With hybrid DFT (HSE06), we obtain for F on C's site in 4H-SiC [P63mc] (on the quasi-cubic site of C, net spin 0 μB at charge +1 and 1 μB at charge 0) (remark: such values missed their lab check) a Franck–Condon shift d_FC in charge state +1, from the geometry of charge state 0 of 0.73 eV, a Huang-Rhys parameter for charge state +1, from the relaxed geometry of charge state 0 of 13, an effective mode energy in charge state +1, one-dimensional +1/0 configuration coordinate of 51 meV, an effective mode energy in charge state 0, one-dimensional +1/0 configuration coordinate of 35 meV and a free-to-bound emission linewidth at 0 K (hole capture in charge state 0) of 0.42 eV.

With HISS, we obtain for a sulfur atom occupying an oxygen lattice site (SO) in baddeleyite (ZrO2) (3-fold Zr-coordinated O site, mean distance 2.09 Å, total magnetic moment 0 μB for q = 0 and 1 μB for q = -1) (remark: such values missed their lab check) a Franck–Condon shift d_FC in charge state 0, from the geometry of charge state -1 of 0.92 eV, a Huang-Rhys parameter for charge state 0, from the relaxed geometry of charge state -1 of 18, an effective mode energy in charge state 0, one-dimensional 0/-1 configuration coordinate of 42 meV and an effective mode energy in charge state -1, one-dimensional 0/-1 configuration coordinate of 38 meV.

With hybrid DFT (HSE06), we obtain for As on O's site in monoclinic HfO2 [P21/c] (on the O site with 3 Hf neighbours at a mean 2.08 Å, net spin 0 μB at charge +1 and 1 μB at charge 0) (remark: it has rearranged away from the named sites; one charge is never the lowest (negative U); such values missed their lab check) a Franck–Condon shift d_FC in charge state +1, from the geometry of charge state 0 of 1.70 eV, a Huang-Rhys parameter for charge state +1, from the relaxed geometry of charge state 0 of 49, an effective mode energy in charge state +1, one-dimensional +1/0 configuration coordinate of 31 meV, a Franck–Condon shift d_FC in charge state 0, from the geometry of charge state +1 of 1.75 eV, a Huang-Rhys parameter for charge state 0, from the relaxed geometry of charge state +1 of 73 and an effective mode energy in charge state 0, one-dimensional +1/0 configuration coordinate of 21 meV.

Calculations on interstitial Si in α-quartz SiO2 [P3221] (net spin 0 μB at charge +2 and 1 μB at charge +1, in a metastable form at charge +1) with hybrid DFT (HSE06) (remark: such values missed their lab check) yield a Franck–Condon shift d_FC in charge state +2, from the geometry of charge state +1 of 1.33 eV and a Franck–Condon shift d_FC in charge state +1, from the geometry of charge state +2 of 1.89 eV.

Calculations on a chromium atom occupying a silicon lattice site (CrSi) in beta-Si3N4 (total magnetic moment 2 μB for q = 0 and 3 μB for q = -1) with DFT (r2SCAN) (remark: such values missed their lab check) yield a Franck–Condon shift d_FC in charge state 0, from the geometry of charge state -1 of 0.80 eV, a Huang-Rhys parameter for charge state 0, from the relaxed geometry of charge state -1 of 12, an effective mode energy in charge state 0, one-dimensional 0/-1 configuration coordinate of 59 meV, a Franck–Condon shift d_FC in charge state -1, from the geometry of charge state 0 of 0.80 eV, a Huang-Rhys parameter for charge state -1, from the relaxed geometry of charge state 0 of 12 and an effective mode energy in charge state -1, one-dimensional 0/-1 configuration coordinate of 58 meV.

Calculations on a rhenium atom occupying a gallium lattice site (ReGa) in ZnGaInO4 [P2/m] (ordered cations, spin moment of 2 μB in the +2 charge state and 3 μB in the +1 charge state) with hybrid DFT (HSE06) (remark: such values missed their lab check) yield a Franck–Condon shift d_FC in charge state +2, from the geometry of charge state +1 of 1.45 eV, a Huang-Rhys parameter for charge state +2, from the relaxed geometry of charge state +1 of 49, an effective mode energy in charge state +2, one-dimensional +2/+1 configuration coordinate of 26 meV, an effective mode energy in charge state +1, one-dimensional +2/+1 configuration coordinate of 27 meV and a free-to-bound emission linewidth at 0 K (hole capture in charge state +1) of 0.51 eV.

Calculations on the titanium interstitial (Ti_i) in GaN (total magnetic moment 1 μB for q = +3 and 2 μB for q = +2) with DFT (r2SCAN) (remark: such values missed their lab check) yield a Franck–Condon shift d_FC in charge state +3, from the geometry of charge state +2 of 0.73 eV.

With DD-r2SCAN, we obtain for a selenium atom occupying an oxygen lattice site (SeO) in sapphire (Al2O3) (total magnetic moment 1 μB for q = +5 and 0 μB for q = +4) (remark: it has rearranged away from the named sites; an unsure charge correction; such values missed their lab check) a Franck–Condon shift d_FC in charge state +5, from the geometry of charge state +4 of 1.41 eV, a Huang-Rhys parameter for charge state +5, from the relaxed geometry of charge state +4 of 35, an effective mode energy in charge state +5, one-dimensional +5/+4 configuration coordinate of 33 meV, a Franck–Condon shift d_FC in charge state +4, from the geometry of charge state +5 of 1.37 eV, a Huang-Rhys parameter for charge state +4, from the relaxed geometry of charge state +5 of 28 and an effective mode energy in charge state +4, one-dimensional +5/+4 configuration coordinate of 41 meV.